VNi6Bi (P4/mmm, #123) was studied in rSCAN (remark: doubtful: the average over energy may be far from the value at the Fermi level itself, and can even change the other way), where its density of electronic states g(E) within roughly 0.2 eV on either side of the Fermi level equals 0.752 states/eV per atom.
Within PBEsol, θ-TaN (P-6m2, #187) (biaxially strained by -0.75% in the (10-10) plane) is found to have a density of electronic states g(E) within roughly 0.2 eV on either side of the Fermi level of 0.034 states/eV per atom, an elastic strain energy of 3.085 meV/atom and a mean in-plane stress σ∥ (positive = tensile) of -6.318 GPa.
NbNiPt (C2/c, #15) (biaxially strained by +1.5% in the (001) plane) was studied in r2SCAN, where its unit-cell edge length a equals 4.788 Å, its b-axis lattice constant equals 8.308 Å, its cell length c equals 4.727 Å, its density ρ equals 13.06 g/cm³, its mean distance to the closest neighbouring atom equals 2.709 Å and its minimum first-shell distance around Pt equals 2.719 Å.
Within HSE06, Pb3SnSTe3 (R3m, #160) (under uniaxial strain of +1% in the [0001] direction) is found to have a lowest q = 0 optical phonon frequency ν_opt (minus sign if imaginary) of 22.61 cm^-1.
Within EDIP (force field), 3C-SiC (F-43m) (-0.5% biaxial strain in the (111) plane) is found to have an elastic strain energy of 0.832 meV/atom and a mean in-plane stress σ∥ (positive = tensile) of -2.584 GPa.
Within PBEsol, ordered Ag2AuTa0.5Nb0.5S4 (P-4m2, #115) is found to have a ΔEf of -0.4 eV/atom.
Ca3MgAg2 (P4/mmm) was studied in HISS, where its V/N equals 29 A^3/atom.
HfCuRhIn (F-43m, #216) was studied in PBEsol, where its lowest q = 0 optical phonon frequency ν_opt (minus sign if imaginary) equals 107.4 cm^-1, its electron-phonon coupling strength λ equals 0.570 and its electron mean free path at 300 K equals 3.124 nm.
Within PBEsol, Pb4Cd2Se5Te (P-3m1) (+1.5% biaxial strain in the (0001) plane) (remark: without LO-TO splitting) is found to have a highest optical phonon frequency at Γ of 148 cm^-1.
Within HSE06, ordered Mg0.5Zn0.5BeSe2 (P-42m, #111) is found to have a V/N of 21 A^3/atom.
Sr2HgGe (Fm-3m) was studied in r2SCAN, where its bulk modulus B equals 38 GPa.
In2PBi (I-42d, #122) was studied in MS0, where its V/N equals 31 A^3/atom.
Within r2SCAN, CuMn2InTe4 (I-42m, #121) (remark: without LO-TO splitting) is found to have a highest optical phonon frequency at Γ of 192 cm^-1.
Pb4SnTe5 (R-3m, #166) (biaxially strained by -1% in the (0001) plane) was studied in GFN1-xTB (tight binding), where its V/N equals 29 A^3/atom.
Within PET-MAD-S 1.6 (machine-learned potential), Ag2ZnSiO4 (Pc, #7) (biaxially strained by -1.5% in the (001) plane) (remark: without LO-TO splitting) is found to have a highest optical phonon frequency at Γ of 912 cm^-1.
Zr2MoPd (P4/mmm, #123) was studied in PET-MAD-S 1.6 (machine-learned potential), where its ΔEf equals -0.4 eV/atom.
NaScTe2 (P63/mmc, #194) was studied in PBEsol (remark: doubtful), where its average ε∞ equals 9.986 and its zero-frequency electronic refractive index (directional average) equals 3.160.
Zr2CuP (Amm2, #38) was studied in PBEsol, where its bulk resistivity at room temperature equals 29 μΩ cm.
Within r2SCAN+rVV10, TiAuAl (P-6m2) is found to have a density of electronic states g(E) within roughly 0.2 eV on either side of the Fermi level of 0.698 states/eV per atom, a ⟨vF⟩ of 3.372 10⁵ m/s, a Drude plasma energy ħω_p averaged over directions of 3.903 eV, an unscreened plasma energy in the basal plane of 3.022 eV, an unscreened plasma frequency along c of 5.239 eV and a directionally averaged resistivity–mean free path product of 13.22 10⁻¹⁶ Ω m².
Within PET-OMAD-S (machine-learned potential), AgHg2InTe4 (I-42m) is found to have a lowest q = 0 optical phonon frequency ν_opt (minus sign if imaginary) of 18.63 cm^-1.
Ag9Li (P4/mmm, #123) was studied in r2SCAN, where its density ρ equals 9.539 g/cm³, its mean distance to the closest neighbouring atom equals 2.855 Å, its unit-cell edge length a equals 2.877 Å, its cell length c equals 20.57 Å and its mean distance between the lithium site and the 12 closest atoms equals 2.829 Å.
ordered W0.75Mo1.25Ta (Imm2, #44) was studied in PBEsol, where its ΔEf equals -0.1 eV/atom.
Within WC, W2P3 (P-6m2, #187) is found to have a density of electronic states g(E) within roughly 0.2 eV on either side of the Fermi level of 0.246 states/eV per atom.
Within HSE06, Hf2Nb2Al3 (P6/mmm, #191) is found to have a density of electronic states g(E) within roughly 0.2 eV on either side of the Fermi level of 0.511 states/eV per atom, a GH of 88.34 GPa, an isotropic Young's modulus in the Voigt–Reuss–Hill (VRH) scheme of 218.9 GPa, a single-crystal elastic constant C11 of 285.8 GPa, a single-crystal elastic constant C12 of 67.92 GPa and a single-crystal elastic constant C13 of 82.44 GPa.